r²SCAN predicts that Ti<sub>3</sub>Ir<sub>2</sub>In<sub>3</sub> in P-62m has a formation energy of -0.62 eV/atom.
r²SCAN+rVV10 gives PrAuTe<sub>2</sub> in Pbcm a formation energy of -1.11 eV/atom.